| crystal | space group | case | method | remark | (-1/-2) defect level above the top of the valence band [eV] | (-1/-2) defect level below the bottom of the conduction band [eV] |
|---|---|---|---|---|---|---|
| alpha-Al2O3 | R-3c | native oxygen interstitial (O_i), total magnetization (μB): 1 for q = -1, 0 for q = -2 | DFT-r2SCAN | one charge is never the lowest (negative U); this method missed its lab check | 3.14 | 4.01 |